DFT results

## AlMe3 adsorbed on GaAs(100)-(2×2), ending in As dimers with one H each, molecularly adsorbed at 0.78 per nm²
r2SCAN+rVV10 results
remark: not checked against measurements; counts from the monomer, though the vapour can be largely dimers
ΔE_ads (negative means binding): -0.90 eV

## H2/a-Al2O3 with 7.2 surface OH groups per nm², molecularly adsorbed at 0.90 per nm²
r2SCAN+rVV10 results
remark: not checked against measurements; one small patch, and a learned potential made the glass; the surface is metastable, as it has a lower form
ΔE_ads (negative means binding): -0.13 eV

## H2Se on clean CoSi2(111) with a Si-Co-Si trilayer termination, molecularly adsorbed at 0.91 per nm²
rev-vdW-DF2 results
remark: not checked against measurements; at best metastable, as a reacted form is lower in r2SCAN+rVV10
ΔE_ads (negative means binding): -0.74 eV

## MoO2F* on O-precovered Mo(110), 10.7 O nm⁻², slab cell with a surface area of 1.12 nm²
r2SCAN+rVV10//rev-vdW-DF2 results
remark: the same calculation in rev-vdW-DF2 missed its lab check on clean surfaces; the layer rearranges into a higher form than its reference, and a lower one may exist; the layer has a lower arrangement that the search missed
binding energy to the surface (negative if bound): -4.38 eV
adsorption energy relative to that on the clean surface (positive = destabilized): 1.32 eV

## OH adsorbed on amorphous SiO2 functionalized with Si-CH3 groups at 4.1 per nm², molecularly adsorbed at 0.69 per nm²
ωB97M-V//r2SCAN+rVV10 results
remark: not checked against measurements; one small patch, and a learned potential made the glass; at best metastable, as a reacted form is lower in r2SCAN+rVV10; a bond of the surface opens
ΔE_ads (negative means binding): -1.31 eV

## Pt(MeCp)Me3 adsorbed on Si(110), with one H on each top Si atom, molecularly adsorbed at 0.80 per nm²
r2SCAN+rVV10 results
remark: not checked against measurements
ΔE_ads (negative means binding): -0.48 eV

## atomic Cl adsorbed on bare anatase TiO2(101), at an adsorbate coverage of 0.86 per square nanometre
HSE06-D3//r2SCAN+rVV10 results
remark: not checked against measurements
ΔE_ads (negative means binding): -0.57 eV
E(adsorbate/surface) − E(surface) − ½E(Cl2): 0.75 eV

## atomic I on the mixed N/Ti-terminated TiN(100) surface
rev-vdW-DF2 results
remark: this method missed its lab check
binding energy to the surface (negative if bound): -2.98 eV
formation energy ΔEf with respect to gaseous HI and H2: -1.85 eV

## Hf(OtBu)4 adsorbed on amorphous Si3N4 with 4.3 NH2 and 4.3 NH per nm², molecularly adsorbed at 0.43 per nm²
ωB97M-V//r2SCAN+rVV10 results
remark: not checked against measurements; one small patch, and a learned potential made the glass; the surface is metastable, as it has a lower form
ΔE_ads (negative means binding): -1.33 eV

## SiHF3 adsorbed on Ir(111)
optB88-vdW//rev-vdW-DF2 results
remark: the same calculation in rev-vdW-DF2 missed its lab check
binding energy to the surface (negative if bound): -0.29 eV
formation energy (gas-phase references: HF, SiH4, H2): -4.36 eV

## B2H6 on hydroxylated monoclinic ZrO2(-111) with 4.5 bridging OH per nm², molecularly adsorbed at 0.75 per nm²
ωB97M-V//r2SCAN+rVV10 results
remark: not checked against measurements; at best metastable, as a reacted form is lower in r2SCAN+rVV10
ΔE_ads (negative means binding): -0.58 eV

## SiCl4 adsorbed on bare diamond(100), with symmetric dimers (2×1), coverage 0.99 per nm², intact
rev-vdW-DF2//r2SCAN+rVV10 results
remark: the same calculation in r2SCAN+rVV10 missed its lab check; at best metastable, as a reacted form is lower in r2SCAN+rVV10
ΔE_ads (negative means binding): -0.38 eV

## MoCl5 on clean Co(0001), molecularly adsorbed at 1.19 per nm²
r2SCAN+rVV10 results
remark: this method missed its lab check; at best metastable, as a reacted form is lower in r2SCAN+rVV10
ΔE_ads (negative means binding): -4.73 eV

## AlMe2Cl adsorbed on Ru(0001), with a full layer of H in fcc hollows, coverage 0.99 per nm², intact
r2SCAN+rVV10 results
remark: not checked against measurements; counts from the monomer, though the vapour can be largely dimers
ΔE_ads (negative means binding): -0.60 eV

## atomic Cl adsorbed on GaN(0001), with three Cl for every four top Ga atoms, at an adsorbate coverage of 0.95 per square nanometre
r2SCAN+rVV10 results
remark: not checked against measurements; the slab has an unscreened polarization field; at best metastable, as a reacted form is lower in r2SCAN+rVV10
ΔE_ads (negative means binding): -1.02 eV
E(adsorbate/surface) − E(surface) − ½E(Cl2): 0.29 eV

## NH on the bare (001) surface of TiSi2 in the C54 structure, molecularly adsorbed at 0.64 per nm²
r2SCAN+rVV10 results
remark: not checked against measurements; the thin slab distorts; the surface is metastable, as it has a lower form
ΔE_ads (negative means binding): -5.59 eV